Crystal & Symmetry & System & Method & Remark & Surface energy [J/m²] \\
\hline
ScCuSe2 & P3m1 & (11-20) surface, 3.9 Å film & HISS & doubtful: it includes the strain energy of another functional's geometry & 0.4 \\